DFT results

Crystal  Symmetry  Case  Method  Remark  Q (V_Al mechanism, equilibrium, Au-rich, from the most stable site) [eV]  Activation energy for Al-vacancy-mediated diffusion at equilibrium under Al-rich conditions, referenced to the most stable site [eV]
AuAl2  Fm-3m  dissolved In, rich limits set by the pure elements or spontaneous vacancies, ignoring other compounds  RPBE on r²SCAN geometries  the same calculation in r2SCAN missed its lab check  1.54  2.17